DFT results

Within PBE, the (11-20) face of Li4Mg2AuGa (R3m, #160) (6.9 Å thick film) is found to have a surface energy σ of 0.77 J/m2. Within PET-OMAD-S (machine-learned potential), the (11-20) face of WSiC2 (R3m, #160) (9.3 Å thick film) is found to have a surface energy σ of 2.22 J/m2. The (010) surface of TaWO4 (Cmmm) (10.6 Å film) was studied in PBE, where its surface energy σ equals 1.37 J/m2. Within PBE, the (10-10) surface of ZnNiTe2 (P-3m1) (7.3 Å film) (remark: doubtful: it includes the strain energy of another functional's geometry) is found to have a surface energy σ of 0.14 J/m2. Within PET-OMAD-S (machine-learned potential), the (0001) face of La3Y (P63/mmc, #194) (12.0 Å thick film) is found to have a surface energy σ of 0.54 J/m2. Within r²SCAN, the (001) surface of MgCuAl2 (Cmcm) (10.7 Å film) (remark: doubtful: it includes the strain energy of another functional's geometry) is found to have a surface energy σ of 1.55 J/m2. The (010) face of Ta3CN2 (Amm2, #38) (18.3 Å thick film) was studied in PBEsol, where its surface energy σ equals 3.48 J/m2. The (110) face of zinc-blende ZnO (9.8 Å thick film) was studied in PET-OMat-S+D3(BJ) (machine-learned potential), where its surface energy σ equals 1.22 J/m2. Within PET-OMAD-S (machine-learned potential), the (11-20) surface of δ′-NbN (P63/mmc) (7.4 Å film) is found to have a surface energy σ of 2.54 J/m2. Within LDA, the (11-20) surface of w-BN (P63mc) (3.8 Å film) (remark: doubtful: it includes the strain energy of another functional's geometry) is found to have a surface energy σ of 3.05 J/m2. The (111) face of Au (gold) (Fm-3m, #225) (18.8 Å thick film) was studied in PBE (remark: doubtful: it includes the strain energy of another functional's geometry), where its surface energy σ equals 0.59 J/m2. When Au (Fm-3m) is measured, the mean surface energy is 1.39 J/m² (polycrystal). Within optB86b-vdW, the (010) face of TiPtSi2 (Pmc21, #26) (13.3 Å thick film) (remark: doubtful: it includes the strain energy of another functional's geometry) is found to have a surface energy σ of 1.83 J/m2.